Simulation summary

At the DFT-HSE06 level, trigonal In3AlAs4 in P3m1, no. 156 shows a heat of formation of -0.4 eV atom⁻¹. At the MACE-MPA-0 (machine-learned potential) level, orthorhombic Al3GaSb2Bi2 in Fmm2, no. 42 shows a heat of formation of -0.1 eV atom⁻¹. At the optB88-vdW level, triclinic Ca2Br7Cl in P1, no. 1 shows a heat of formation of -1.6 eV atom⁻¹. According to r²SCAN+rVV10, tetragonal ScZr2Al in P4/mmm, no. 123 (remark: doubtful: it includes the strain energy of another functional's geometry) has a heat of formation of -0.2 eV atom⁻¹. According to DFT-r2SCAN, tetragonal Fe3GeAl2 in P4/mmm, no. 123 (remark: doubtful: it relaxed to a cell whose proportions differ from the given one's by over 8%) has a heat of formation of 0.0 eV atom⁻¹. According to DFT (LDA), tetragonal Ba2RuCuN in P4/mmm, no. 123 (remark: doubtful: it includes the strain energy of another functional's geometry) has a heat of formation of -0.3 eV atom⁻¹. According to mBEEF, rhombohedral LaYBi2 in R-3m, no. 166 (remark: doubtful: it includes the strain energy of another functional's geometry) has a heat of formation of -1.1 eV atom⁻¹. According to TM, orthorhombic Sr2CdO3 in Immm, no. 71 has a heat of formation of -2.3 eV atom⁻¹.